Computed values

compound  space group  theory  result
K3CoO3  P63/m  HSE06  computed E_g (direct) 3.59 eV
KCa2MnCl8  P2/m  HSE06  computed E_g (direct) 2.15 eV
KAgPuBr5  C2/c  HSE06  computed E_g (direct) 3.19 eV
SnGeS2  Pm  HSE06  computed E_g (direct) 1.16 eV; computed band gap with SOC 0.43 eV; computed smallest direct gap including spin–orbit coupling (SOC) 1.13 eV